Cd₂Zn₂S₃Te [Pm] by DFT-PBEsol => atomic volume 23.9 A^3/atom
rhodium (Rh) [P6₃/mmc], neutral interstitial oxygen atom (Oᵢ), 36-atom cell, from the pure elements by MACE-MPA-0 (machine-learned potential) => E_f 1.77 eV